With RPBE, we obtain for P substituting for Ni at the Σ7 (321)[1̄11] symmetric tilt grain boundary in CsCl-type NiAl (one solute per 0.92 nm² of boundary area) (remark: not checked against measurements) a ΔE_seg for the lowest-energy segregation site, bulk NiAl substitutional reference (negative = attractive) of -1.39 eV.
With rev-vdW-DF2//r2SCAN+rVV10, we obtain for the reaction SiHCl3 → SiHCl2* + Cl* (opening one of the surface's Si-O bonds) on dried amorphous SiO2, with strained, exposed Si and 1.4 free OH per nm² (1.45 nm² cell) (remark: r2SCAN+rVV10 missed its lab check on barriers; one patch of a glass that a learned potential made; the slab has a lower form) an activation energy from the adsorbed state of 0.33 eV and an energy of the transition state with respect to the separated reactants of -0.18 eV.
Calculations on the etch step *RhCl2 + *Cl → RhCl3(g) (the Rh is an adatom, and takes Cl from the terrace) on (111) surface of rhodium carrying 4.0 Cl per nm² on the terrace (0.99 nm² surface cell) with RPBE//r2SCAN+rVV10 (remark: not checked against measurements; its electronic state is in doubt; r2SCAN+rVV10's magnetism here may be an artefact) yield a reaction energy excluding product desorption of 0.22 eV and a reaction energy with the product kept adsorbed in its lowest-energy geometry found of 0.02 eV.
Calculations on an O atom (bonded to 1 In, 1 Ga and 1 Zn; 3.71 Å from the defect) at interstitial H (charge -1; as H on metal; nearest metals Zn at 1.6 Å, In at 2.1 Å, Ga at 2.7 Å, In at 2.8 Å and In at 3.3 Å) in amorphous In-Ga-Zn oxide (In:Ga:Zn = 2:2:1) with HSE06 on r2SCAN geometries (remark: such values missed their lab check; a learned potential made the glass; usually not the lowest form at this charge; includes a lasting rearrangement of the glass) yield a nuclear quadrupole coupling constant C_Q of ¹⁷O of 6.37 MHz.
With transition-state theory on PBEsol, we obtain for a single Co adatom on the Ru(0001) surface alloy with 25 at.% Si in the outermost layer (remark: not checked against measurements; the added element's arrangement is assumed; the prefactor is assumed, and may be tenfold off) a per-path rate constant for adatom exchange with a surface atom at 25 °C of 300 s⁻¹, a per-path rate constant for adatom exchange with a surface atom at 100 °C of 34000 s⁻¹, a per-path rate constant for adatom exchange with a surface atom at 250 °C of 7.5e+06 s⁻¹ and a per-path rate constant for adatom exchange with a surface atom at 400 °C of 1.5e+08 s⁻¹.
Calculations on the reaction CH3OH* → CH3* + OH* on Mo(110) precovered with 7.1 F per nm² (1.12 nm² cell) with harmonic transition-state theory on RPBE//rev-vdW-DF2 (remark: the barrier may be too high, as the path starts above the reactants' lowest state; the layer rearranges into a higher form than its reference, and a lower one may exist) yield a log10 k_fwd (s⁻¹) at 200 °C of 1.3, a log10 k_fwd (s⁻¹) at 300 °C of 3.6, a log10 k_fwd (s⁻¹) at 400 °C of 5.3 and a log10(reaction probability per collision from the gas) at 300 °C, site blocking by the layer ignored of -13.4.
Calculations on dissociative electron ionisation of isolated Sn(OH)₃ (products: Sn(OH)₂, OH⁺, 2 e⁻) with r2SCAN-D4//ωB97X-D3(BJ) (remark: not checked against measurements) yield a thermodynamic threshold energy at 0 K of 14.87 eV.
With r2SCAN, we obtain for an In atom (bonded to 5 O; to 4 O without the defect; 3.20 Å from the defect) at an O vacancy (charge +2; the missing O was bonded to 3 In; nearest metals In at 2.3 Å, In at 2.5 Å, In at 3.0 Å, In at 3.2 Å and In at 3.5 Å) in amorphous In-Ga-Zn oxide (In:Ga:Zn = 10:1:1) (remark: such values missed their lab check, which had only other elements; a learned potential made the glass) a ¹¹⁵In NMR quadrupolar coupling parameter C_Q of 244 MHz and an electric field gradient asymmetry parameter of 0.29.